We ran MACE-MPA-0+D3(BJ) (machine-learned potential) on ordered Ga0.5Al0.5As (R3m, rhombohedral) and found that its volume per atom is 22.8 Å³ per atom.
We ran PET-MAD-S 1.6 (machine-learned potential) on GaAlBN3 (P3m1, trigonal) (at p = 4.5 GPa) and found that its volume per atom is 9.1 Å³ per atom.